Simulation summary

One impact of a neutral 25 eV He atom on bare W(100) (incident along the normal, on a line that passes 0.42 Å from W at the top and 1.76 Å from W 1.5 Å below the top, slab at 0 K) was studied in r2SCAN molecular dynamics (remark: not checked against measurements; one trajectory, not a mean), where its no. of slab bonds still broken at the end equals 0.00.